Simulation summary

Crystal & Space group & System & Functional & Remark & Calculated maximum gap around the Fermi energy [eV] & Calculated highest occupied to lowest unoccupied eigenvalue gap [eV] & experimental value \\
\hline
Al₂CO & P4̄m2 & silicon substituting for carbon, 1 in 8 & revM06 & - & 2.583 & 2.583 & - \\
Ca₂Al₂O₅ & Ima2 & - & DD-r2SCANH & - & 6.967 & 6.967 & - \\
GaAl₇P₇As & Cm & silicon substituting for aluminum (site 5 of 7), 3.57% Si & optB88-vdW & - & 1.668 & 0.000 & - \\
InAl₅P₂Sb₄ & Cm & gallium substituting for aluminum (site 2 of 5), 10% Ga & MVS & - & 1.017 & 1.017 & - \\
modified spinel Mg₂SiO₄ & - & lead substituting for silicon, 1 in 8 & rMS-RPBEl & - & 2.737 & 2.737 & undoped Mg2SiO4 (forsterite, Pnma): band gap = 8.4 eV (single crystal) \\
In₃Ga₂P₂Sb₃ & C2 & neutral phosphorus antisite on the antimony site (site 1 of 2), 30-atom cell & GW (G0W0 from HSE06) & - & 0.769 & 0.769 & - \\
In7AlP8 & Fmm2 & neutral In vacancy (site 2 of 3), 32-atom cell & hybrid DFT (HSE06) & - & 1.421 & 0.000 & - \\
CsLaTe₂ & R3m & bismuth substituting for tellurium (site 1 of 2), 1 in 14 & PBE0 & doubtful & 1.346 & 1.346 & - \\